PBEsol on rescaled r2SCAN geometries predicts that a freestanding 1.17-nm-thick (001)-oriented thin film of TaAs (tantalum arsenide) (I4_1md) (8 atomic layers, unlike faces with the top one Ta-terminated, with 8.4 O atoms/nm² adsorbed in an ordered layer on the top face) (remark: not checked against measurements) has an adsorption energy per O atom (against ½ O2, negative if bound, without zero-point energy) of -4.77 eV.
RPBE on rescaled r2SCAN geometries predicts that a freestanding 0.57-nm-thick (001)-oriented thin film of TaP (tantalum phosphide) (I4_1md) (4 atomic layers, unlike faces with the top one Ta-terminated, with 9 O atoms/nm² adsorbed in an ordered layer on the top face) (remark: not checked against measurements) has an adsorption energy per O atom (against ½ O2, negative if bound, without zero-point energy) of -4.33 eV.